Simulation summary

Within r²SCAN, Ti₃Ga₂Al(010) (space group Cmmm) (top layer TiGa, then TiAl) is found to have a mean in-plane tensile surface stress of 3.1 N/m.
Within r²SCAN, the (103) surface of BaLa2Ta2N6 (space group I4/mmm) (ending in N over La and N) is found to have a mean in-plane tensile surface stress of 0.4 N/m.
Within r²SCAN, the (11-20) surface of MgZn4S5 (space group P3m1) (ending in MgZn4S5 over MgZn4S5) is found to have a mean in-plane tensile surface stress of 0.2 N/m.
Within r²SCAN, Ca₂Ag₃Au(010) (space group Cm) (top layer Ca₂Ag₃Au, then Ca₂Ag₃Au) is found to have a mean in-plane tensile surface stress of 0.5 N/m.
Within r²SCAN+rVV10, C₆H₄Cl₃CsN₂O₃(010) (space group P2₁/m) (top layer O, then H) is found to have a mean in-plane tensile surface stress of -0.1 N/m.
Within r²SCAN, Sc₈Ru₂Ga(100) (space group Imm2) (top layer Sc₈Ru₂Ga, then Sc₈Ru₂Ga) is found to have a mean in-plane tensile surface stress of 0.9 N/m.
Within r²SCAN, Y₃IrO₆(145̄0) (space group R3̄) (top layer YO₂, then YIrO₂) is found to have a mean in-plane tensile surface stress of 1.3 N/m.
The (10-10) surface of Nd3BeCrS7 (space group P63) (ending in Nd over S, S and BeS) was studied in r²SCAN (remark: 4f levels left out), where its mean in-plane tensile surface stress equals 0.4 N/m.